Q: What does HSE give for CdZn$_2$Te$_3$ (Imm2)?
A: The formation energy from the elements is -0.61 eV per atom.

Q: What does GGA-PBEsol give for the (11-20) surface of NaO (P63/mmc) (5.5 Å film)?
A: The electron affinity χ is 1.53 eV.

Q: What does HISS give for Rh$_3$Al (P4/mbm)?
A: The mean density of states in a window of roughly ±0.4 eV centred on E$_F$ is 0.471 states/eV per atom.

Q: What does PET-OMat-S (machine-learned potential) give for neutral Si on the Co site in Co$_3$Al$_3$Si (R$\bar{3}$m) (28-atom cell, chemical potentials of the pure elements)?
A: The energy of formation is 2.26 eV.